Computed values

Crystal	Symmetry	Functional	Calculated minimum direct band gap [eV]
NaBaSF	P4/nmm, #129	RS-DDH	5.343